{"formula": "ZrAs2Se5", "sg": "P-1", "xc": "r2SCAN+rVV10", "crystal density [g/cm^3]": 5.06, "signed distance to the hull of all other phases (positive above) [meV/atom]": 40, "crystal binding energy relative to isolated atoms [eV per atom]": 3.84}
{"formula": "YC3N5", "sg": "Pnma", "xc": "r2SCAN+rVV10", "mean atomic volume [Å³/atom]": 12.2}
{"formula": "NiGeRuO5", "sg": "P-1", "xc": "r2SCAN+U", "mean atomic volume [Å³/atom]": 10.2}
{"formula": "NiMnTi2Si2", "sg": "P2_1/m", "case": "j: 0.8, double counting: fixed, bands: pbesol, kelvin: 600", "xc": "PBEsol+DMFT at 600 K with J = 0.8 eV and a fixed double counting", "proportion of states on the magnetic ions at the poorer edge of the DMFT band gap, defined as 0 if the gap is absent or set by a broad band [%]": 0.00}
{"formula": "Be4MgCaP4", "sg": "P2/m", "xc": "r2SCAN meta-GGA", "ΔE_f [eV per atom]": -0.71}
{"formula": "SnLu2O4", "sg": "R-3", "xc": "r2SCAN+rVV10", "ΔE_f [eV per atom]": -3.15}
{"formula": "V9InSn2", "sg": "P-3c1", "xc": "r2SCAN meta-GGA", "ΔE_f [eV per atom]": -0.09}
{"formula": "Sc2ZnGeO6", "sg": "P-1", "xc": "r2SCAN+U", "total magnetic moment per atom [μ_B/atom]": 0.00}